First-principles data

At the ΔSCF with r2SCAN level, hBN with C on B(0,0) B(1,-1) B(1,1) N(0,-1) N(0,0) N(1,1) at (+1, 0)% strain shows an E(triplet) − E(ground state) of 1.39 eV.